First-principles data

When Pm-3m NbIr3(100) on Fm-3m TaN(100) is calculated with r2SCAN+rVV10, the work of separation W_sep is 4.33 J m-2, the closest atomic contact across the interface is 2.40 Å and the contact potential is 1.95 eV.